We ran r2SCAN+rVV10 on NH2 on the 2×1 reconstructed Si(100) surface terminated by one Br per dimer atom (molecular adsorption, coverage 0.85 nm⁻²) (remark: not checked against measurements; at best metastable, as a reacted form is lower in r2SCAN+rVV10; a bond of the surface opens) and found that its adsorption energy (negative if bound) is -1.49 eV. We ran rev-vdW-DF2 on SiBr2CH3* → SiBrCH3* + Br* on the Mo/Si-terminated (110) surface of tetragonal MoSi2 (remark: this method missed its lab check; no saddle, and the path may rise further) and found that its energy of the proposed path's top above the adsorbed reactant is 0.14 eV. When an O atom (bonded to 2 In and 1 Ga; to 3 In and 1 Ga without the defect; 3.26 Å from the defect) at an O vacancy holding one H (charge -1; as H on metal; the missing O was bonded to 1 In, 2 Ga and 1 Zn; nearest metals Ga at 1.6 Å, Ga at 1.6 Å, Zn at 2.1 Å, In at 2.1 Å and In at 3.7 Å) in amorphous In-Ga-Zn-O (In:Ga:Zn = 2:1:1) is calculated with r2SCAN meta-GGA (remark: not checked against measurements; a learned potential made the glass; it may ionize in a larger cell; metals trap two of the electrons, and in HSE06 such forms are almost never as stable as charge +1; without the cell's charged background, about 0.2 eV higher per unit of positive charge; with the core hole its sign may differ), the initial-state O 1s binding-energy shift (relative to its element's mean in the defect-free film) is -0.02 eV and the initial-state O 1s binding-energy shift (relative to the same atom without the defect) is -0.17 eV. We ran r2SCAN meta-GGA on the complex formed by an arsenic vacancy and a hydrogen interstitial in cubic AlAs (charge -1, Cs symmetry, local vibrational mode: the highest of 5, mainly a stretch of Al-H) (remark: rough, as the stretch pulls hard on its neighbours) and found that its harmonic wavenumber is 1718 cm-1, its harmonic wavenumber (64-site cell, one k-point) is 1708 cm-1 and its harmonic wavenumber (D in place of the defect's H) is 1227 cm-1. We ran r2SCAN+rVV10 on the antipolar Pbca phase of HfO2 with Sc substituted on 6.25% of the cation sites and 1.56% of the O sites vacant for charge compensation (+2% biaxial strain relative to the polar phase's (111) plane, lowest-energy orientation for this phase, one Hf30Sc2O63 SQS cell) and found that its mean Bader charge of Sc is 2.12 e, its mean Bader charge of Hf is 2.73 e and its mean Bader charge of O is -1.37 e. We ran HSE06-D3(BJ)//r2SCAN+rVV10 on the etch step (*Ge)SiI3 + HF(g) → *GeH + SiI3F(g) (HF breaking the last Si-Ge back bond) on Ge(111) with a monolayer of H (one on each outermost Ge atom) (cell area 1.25 nm²) (remark: not checked against measurements) and found that its adsorption energy before reaction (negative if bound) is -0.21 eV, its reaction energy (from the separated reactants to the separated products) is -0.05 eV, its reaction energy (from the separated reactants to the adsorbed products, before desorption) is -0.60 eV and its desorption energy of the gaseous product is 0.55 eV. When H interstitial defect in amorphous In2O3 (sample #7, 180 atoms) is calculated with HSE06 (relaxed in HSE06) + transition-state theory with r2SCAN prefactors (remark: a learned potential made the glass; the activation energy is too high, to judge by measurements), the log10 of the defect's diffusivity in cm²/s (charge +1, at 100 °C) is -17.2, the log10 of the defect's diffusivity in cm²/s (charge +1, at 200 °C) is -14.0 and the log10 of the defect's diffusivity in cm²/s (charge +1, at 300 °C) is -12.0. We ran RPBE ΔSCF on r2SCAN+rVV10 geometries on a Cl atom (bonded to 3 Ir of the surface) of reacted MoOCl4 (split into Cl3MoO (on Ir and O) and Cl (on Ir)) on Ir(111), with a quarter layer of O in fcc hollows (2×2) (coverage 0.98 per nm²) (remark: not checked against measurements; other products may be lower) and found that its core-level Cl 2p3/2 binding-energy shift (relative to Cl bonded to Mo in gaseous MoOCl4, after adding the adsorbate-free surface's work function) is -1.61 eV. When an Ni atom inserted into amorphous SnO2 (E_F = E_CBM − E_g/2) is calculated with HSE06 on r2SCAN geometries (remark: not checked against measurements; a learned potential made the glass), the most stable charge state is 3 e. When an O atom (neighbours Zn at 1.99 Å (which has 4 O), Zn at 2.02 Å (5 O), In at 2.09 Å (5 O), In at 2.11 Å (6 O); 2.61 Å from the defect) at an O vacancy holding one H (charge +1; as H on metal; the missing O was bonded to 1 In and 2 Ga; nearest metals Ga at 1.6 Å, Ga at 2.8 Å, In at 2.8 Å, In at 2.9 Å and Zn at 3.2 Å) in amorphous In-Ga-Zn-O (In:Ga:Zn = 1:2:1) is calculated with LAK on r2SCAN geometries (remark: such values missed their lab check; a learned potential made the glass), the quadrupole coupling C_Q of ¹⁷O is 2.41 MHz and the field-gradient asymmetry η is 0.32. We ran ωB97X-D3(BJ) on the gas-phase ligand exchange Ni(acac)2 + Al(CH3)2Cl → Ni(acac)Cl + Al(acac)(CH3)2 (acac: acetylacetonate) (remark: a ground state's spin is unsure) and found that its Ni-O distance (reacting bond in the first reactant) is 1.93 Å, its Ni-O Mayer bond order (reacting bond in the first reactant) is 1.03 and its Hirshfeld charge on the Ni in the first reactant is 0.42 e. We ran ωB97M-V/SMD//B3LYP-D4 on the aqueous hydrolysis of the silicon model compound Si(SiH3)F2-SiH3 at the Si-Si bond (associative mechanism, in pure water, 2 extra water molecules treated explicitly) (remark: this method missed its lab check) and found that its Gibbs energy barrier at 25 °C (largest rise from the reactants or any minimum reached first) is 92.5 kJ/mol and its log10 of the Eyring rate per bond in s⁻¹ (25 °C, in pure water) is -3.4. When gaseous In2(C2H6NO)2(Et)4 in the saturated vapor over solid In2(C2H6NO)2(Et)4 (C2H6NO has SMILES NCC[O-]) (hypothetical molecular crystal isostructural with its aluminum counterpart, space group P21/c, 2 formula units per primitive cell) is calculated with r2SCAN-D4//rev-vdW-DF2 (remark: the same calculation in rev-vdW-DF2 missed its lab check on differences between like compounds; melting and decomposition are ignored; this method overstates metal-organics' vapor pressures, on average over tenfold), the mole fraction (at the temperature where the vapor pressure is 1 Torr) is 1. When the reaction O-AlMe2* + H2 → O-AlHMe* + CH4 (co-reactant's ligand exchange; following O-H* + AlMe3 → O-AlMe2* + CH4; the grafted Al is bonded to one O and one OH of the surface) on α-cristobalite SiO2(101) with 4.9 single silanols per nm² (1.63 nm² cell) is calculated with HSE06-D3(BJ)//r2SCAN+rVV10 (remark: not checked against measurements), the adsorption energy before reaction (negative if bound) is -0.07 eV, the reaction energy (from the separated reactants to the separated products) is -0.24 eV, the reaction energy (from the separated reactants to the separated products, at the best site found) is -0.36 eV and the reaction energy (from the separated reactants to the adsorbed products, before desorption) is 0.24 eV. When the complex formed by a substitutional nitrogen impurity at the oxygen site and an oxygen vacancy in cubic O3Sc2 [Ia-3, #206] (energetically preferred configuration in each charge state) is calculated with HSE06 hybrid DFT (remark: the supercell may bias an open shell's anisotropy; its two charges lie on unlike sites or axes; not checked against measurements), the transition level above the valence band top at a hydrostatic volume change of -1.5% (+1/0) is 3.852 eV, the transition level above the valence band top at a hydrostatic volume change of +1.5% (+1/0) is 3.887 eV, the transition level above the valence band top at -2% biaxial strain in the (001) plane in the most favourable orientation (+1/0) is 3.851 eV, the transition level above the valence band top at +2% biaxial strain in the (001) plane in the most favourable orientation (+1/0) is 3.832 eV, the transition level above the valence band top at -1% strain under uniaxial stress along [110] in the most favourable orientation (+1/0) is 3.889 eV and the transition level above the valence band top at +1% strain under uniaxial stress along [110] in the most favourable orientation (+1/0) is 3.866 eV. We ran rev-vdW-DF2 on Ru(CH3C(CH2)CH3)Cl3* on Al–Ru-terminated RuAl(110) and found that its shortest bond from adsorbate Ru to surface Al is 2.31 Å, its shortest bond from adsorbate Ru to surface Ru is 3.05 Å, its shortest bond from adsorbate C to surface Ru is 2.22 Å, its shortest bond from adsorbate Cl to surface Ru is 2.37 Å, its Ru-C bond length within the adsorbate is 2.27 Å and its Ru-H bond length within the adsorbate is 1.92 Å. When Cd on Ga's site next to Si on Ga's site in wurtzite GaN [P63mc] (charge +1, spin 1/2, about C1 symmetry, nucleus: Cd with 4 N at 2.13 to 2.27 Å, part of the defect, 2.27 Å from the atom with the most spin) is calculated with PBEsol on HSE06 geometries (remark: the isotropic part lacks core polarization), the isotropic ¹¹¹Cd hyperfine coupling a is 136 MHz and the axial ¹¹¹Cd hyperfine coupling b (A∥ = a + 2b) is -28.7 MHz. We ran HSE06-D3(BJ)//r2SCAN+rVV10 on the reaction N-H* + InEt3 → N-InEt2* + C2H6 (first ligand exchange) on (0001)-oriented beta-Si3N4 with surface concentrations of 6.0 NH2/nm2 and 6.0 NH/nm2 (cell area 1.50 nm²) and found that its calculated gap of the thin slab with its surface states (before the step) is 4.14 eV, its highest occupied level of the slab (before the step, relative to vacuum) is -4.86 eV, its lowest unoccupied level of the slab (before the step, relative to vacuum) is -0.72 eV, its calculated gap of the thin slab with its surface states (at the transition state) is 4.21 eV, its calculated gap of the thin slab with its surface states (after the step, with any gaseous product gone) is 3.86 eV and its highest occupied level of the slab (after the step, with any gaseous product gone, relative to vacuum) is -4.82 eV. When a H-MoTe2 monolayer on a polar monolayer of CuGaP2Se6 (√3×√3 on 1×1 cells, rotated by 30°, the polar layer strained to fit, the polar layer's dipole towards H-MoTe2, which lies on its side with the Cu) is calculated with r2SCAN+rVV10 (remark: not checked against measurements; the polarity is only the starting one, as the polar layer doesn't keep both), the calculated band gap is 0.88 eV. We ran r2SCAN-D4//ωB97X-D3(BJ) on the gas-phase protonolysis MoOF4 + CH3CH(CH3)OH → MoO(CH3CH(CH3)O)F3 + HF (remark: the same calculation in ωB97M-V missed its lab check on activation energies) and found that its activation enthalpy at 298 K (from separated reactants, singlet path) is -9.9 kJ/mol. When P-3m1 HfS2 doped with 1.7×10^21 cm^-3 N on S sites (5.56% substitution) (layered bulk, neutral dopants in a periodic supercell, undoped r2SCAN+rVV10 lattice parameters, without SOC) is calculated with HSE06 on r2SCAN+rVV10 geometries (remark: not checked against measurements), the dopant scattering potential for holes (rms matrix element times cell volume, between states 0.76 Å⁻¹ apart and 0.24 eV from the band edge) is 30 eV Å³. We ran LC-ωPBE-D3(BJ)/SMD//B3LYP-D4 with no outer waters on the aqueous conversion of [Bi(C2H7NO)(OH)(H2O)3]²⁺ (pentagonal pyramidal, singlet, ligand bound by 1 alcohol OH and 1 amine N, protonated at coordinated alcohol O) to [Bi(C2H6NO)(H2O)4]²⁺ (pentagonal pyramidal, singlet, ligand bound by 1 alcohol O and 1 amine N) (balanced by liquid water; ligand, in any protonation state: ethanolamine) (remark: not checked against measurements) and found that its standard Gibbs energy change at 25 °C is 2.4 kJ/mol. When the tungsten growth reaction WCl5(gas) + 5/2 Al(CH3)3(gas) → W(solid) + 5/2 Al(CH3)Cl2(gas) + 5/2 C2H6(gas) is calculated with RPBE//rev-vdW-DF2 (remark: this method missed its lab check, putting depositions too far uphill), the electronic reaction energy is -6.22 eV, the reaction free energy with each gas at 1 bar (200 °C) is -6.51 eV, the reaction free energy with each gas at 1 bar (300 °C) is -6.60 eV and the reaction free energy with each gas at 1 bar (400 °C) is -6.69 eV. We ran r2SCAN+rVV10 with HSE06 band edges on a substitutional boron impurity at the aluminum site in tetragonal ordered Ga0.5Al0.5Sb [P-4m2, #115] (atomically ordered alloy, growth limit most favourable to defect formation, boron and aluminum chemical potentials of 0 and -0.48 eV, respectively, measured from the elements) (remark: not checked against measurements) and found that its formation energy with Fermi level at valence band top (charge 0) is 1.41 eV and its formation energy with Fermi level in mid gap is 1.41 eV. We ran r2SCAN+rVV10 on P21/c Hf0.5Zr0.5O2 with 6.25% of the cations replaced by Ba and 12.5% by Nb (relaxed lattice parameters and positions (zero stress), one Hf13Zr13Nb4Ba2O64 SQS, no configurational averaging) (remark: not checked against measurements; the monoclinic phase is strongly distorted) and found that its energy relative to the polar Pca21 phase is -41.7 meV per formula unit. When CH2C(OH)CHCO(ads) → CH2C(O)CHCO(ads) + H(ads) on the Rh(100) surface is calculated with rev-vdW-DF2 (remark: this method missed its lab check), the activation barrier from the adsorbed reactant is 0.46 eV and the energy of the transition state relative to the gas-phase reactant is -3.02 eV. We ran PBEsol at r2SCAN's lattice on the complex formed by a substitutional boron impurity at the aluminum site and a substitutional lithium impurity at the aluminum site in wurtzite AlN (C1 geometry, q = -2) and found that its bond length B-N (the shortest at the defect) is 1.551 Å. When Ru substituting for Si at the coincidence interface of C54 TiSi2(001) with Ru(0001) (one solute per 0.79 nm² of interface, 1:3 commensurate surface cells, twist angle 29.9°, in-plane strains of 2% and 1.4% in Ru, axes chosen so that a < b < c) is calculated with r2SCAN meta-GGA (remark: not checked against measurements; an idealized interface, with no sites tried inside the Ru; the conductor would break within itself first), the free-surface segregation energy from a substitutional site in bulk TiSi2 (negative if bound) (solute on the TiSi2 fracture surface) is -1.97 eV. When a Zn atom (bonded to 4 O; 2.59 Å from the defect) at interstitial H (charge -1; as H on metal; nearest metals Zn at 1.8 Å, In at 2.0 Å, Zn at 2.6 Å, Ga at 2.8 Å and Ga at 2.9 Å) in amorphous In-Ga-Zn-O (In:Ga:Zn = 1:3:2) is calculated with r2SCAN meta-GGA (remark: such values missed their lab check; a learned potential made the glass; usually not the lowest form at this charge), the quadrupole coupling C_Q of ⁶⁷Zn is -28.3 MHz and the field-gradient asymmetry η is 0.85. We ran optB88-vdW//rev-vdW-DF2 on the reaction Co(cyclo[CCHCHCHCH])(CO)2* → Co(CO)2* + cyclo[CCHCHCHCH]* on Co/Si-terminated CoSi2(110) (remark: this method puts whole depositions too far uphill) and found that its reaction energy (each species adsorbed separately) is 0.23 eV. When the reaction MoF* → Mo* + F* on Si-terminated Mo3Si(110) precovered with 14.8 Si per nm² (1.35 nm² cell) is calculated with harmonic transition-state theory on rev-vdW-DF2 (remark: this method missed its lab check on clean surfaces' barriers; the surface itself rearranges; the layer rearranges into a higher form than its reference, and a lower one may exist; an adsorbed state may be short-lived; the layer has a lower arrangement that the search missed; the barrier may be too high, as the path starts above the reactants' lowest state; the saddle has no imaginary mode on a rigid slab; a lower path, on which other bonds change too, may exist), the log10 of the backward rate constant in s⁻¹ (300 °C, per site at unit coverages) is 6.3. We ran HSE06 on r2SCAN geometries on an In atom (bonded to 5 O; 3.61 Å from the defect) at an O vacancy holding one H (charge +1; as H on metal; the missing O was bonded to 2 Ga; nearest metals Ga at 1.8 Å, Ga at 2.0 Å, Ga at 2.7 Å, In at 3.3 Å and In at 3.6 Å) in In-Ga-O in the amorphous phase (In:Ga at. ratio 1:2) (remark: such values missed their lab check, which had only other elements; a learned potential made the glass) and found that its quadrupole coupling C_Q of ¹¹⁵In is -253 MHz.